rhombohedral ZrTaC$_{2}$ (R$\bar{3}$m, rhombohedral), $\mathrm{B_{i}}^{×}$ defect, 32-atom supercell, referenced to the pure elements by DFT-PBEsol → E$_{form}$ 2.81 eV
hexagonal TaNbW$_{2}$S$_{8}$ (P$\bar{6}$m2, hexagonal), $\mathrm{Vac_{Ta}}^{×}$ defect, 48-atom supercell, referenced to the pure elements by rVV10 → E$_{form}$ 4.89 eV
monoclinic Y$_{4}$GeBiSe$_{2}$ (P2/m, monoclinic), $\mathrm{C_{i}}^{×}$ defect, 32-atom supercell, referenced to the pure elements by DFT-r2SCAN → E$_{form}$ 2.25 eV
Nb3Mo5CN7 (Pm), neutral Mo vacancy (site 1 of 5), 32-atom cell, from the pure elements by r2SCAN+D3(BJ)-ATM (remark: doubtful: it includes the strain energy of another functional's geometry) → E$_{form}$ 3.72 eV
tetragonal Ta$_{3}$Mo$_{3}$C$_{4}$ (P4mm, tetragonal), $\mathrm{Vac_{Ta}}^{×}$ defect (site 2 of 3), 40-atom supercell, referenced to the pure elements by DFT-r2SCAN → E$_{form}$ 4.00 eV
ScPt12Sn3 (P4/mmm), neutral Sn vacancy (site 2 of 2), 32-atom cell, from the pure elements by DFT-HSE06 (remark: doubtful: it includes the strain energy of another functional's geometry) → E$_{form}$ 3.27 eV
AuCu3 (Pmmm), neutral Au-on-Cu antisite (next to 4 Au and 8 Cu), 32-atom cell, Au-rich by MACE-MPA-0 (machine-learned potential) → E$_{form}$ 0.12 eV
Cd6SSeTe4 (Cm), neutral V_Cd (site 2 of 6), 24-atom cell, μi = μi(pure element) by DFT-HSE06 (remark: doubtful: it includes the strain energy of another functional's geometry) → E$_{form}$ 3.29 eV
cubic Ca$_{3}$LaAu$_{4}$ (Im$\bar{3}$m, cubic), $\mathrm{La_{Au}}^{×}$ defect, 32-atom supercell, referenced to the pure elements by WC (remark: doubtful: it includes the strain energy of another functional's geometry) → E$_{form}$ 2.19 eV
orthorhombic La$_{5}$Rh$_{2}$Ge (Fmmm, orthorhombic), $\mathrm{Ge_{Rh}}^{×}$ defect, 32-atom supercell, referenced to the pure elements by BEEF-vdW (remark: doubtful: it includes the strain energy of another functional's geometry) → E$_{form}$ -0.12 eV
YTaN2O (Pmc21), neutral O vacancy, 40-atom cell, from the pure elements by DFT-PBEsol → E$_{form}$ 5.14 eV
Fe4PdNi7 (P-1), neutral Ni vacancy (site 1 of 4), 24-atom cell, from the pure elements by DFT-PBEsol → E$_{form}$ 1.73 eV
Zn4S2SeTe (Pmm2), neutral S vacancy, 32-atom cell, from the pure elements by DFT-PBEsol → E$_{form}$ 3.62 eV
tetragonal BaAgIn$_{6}$ (P4/mmm, tetragonal), $\mathrm{Vac_{Ba}}^{×}$ defect, 32-atom supercell, referenced to the pure elements by PBEsol+D3(BJ) (remark: doubtful: it includes the strain energy of another functional's geometry) → E$_{form}$ 3.73 eV
monoclinic Y$_{2}$I$_{3}$ (C2/m, monoclinic), $\mathrm{Vac_{Y}}^{×}$ defect (9-fold site), supercell of 30 atoms, under iodine-rich conditions by MS0 (remark: doubtful: it includes the strain energy of another functional's geometry) → E$_{form}$ -1.60 eV
CsNa2Bi (R-3m), neutral Bi-on-Na antisite, 32-atom cell, from the pure elements by DFT-HSE06 (remark: doubtful: it includes the strain energy of another functional's geometry) → E$_{form}$ 0.83 eV